* the reaction MoO2* → MoO* + O* on Mo(110) precovered with 10.7 O per nm², 1.12 nm² cell: RPBE//rev-vdW-DF2 (remark: the layer rearranges into a higher form than its reference, and a lower one may exist; an adsorbed state may be short-lived; the layer has a lower arrangement that the search missed; the barrier may be too high, as the path starts above the reactants' lowest state; the saddle has no imaginary mode on a rigid slab; the barrier may be too low, as DFT didn't follow the whole path) activation energy of the reverse reaction from the separately adsorbed products 1.81 eV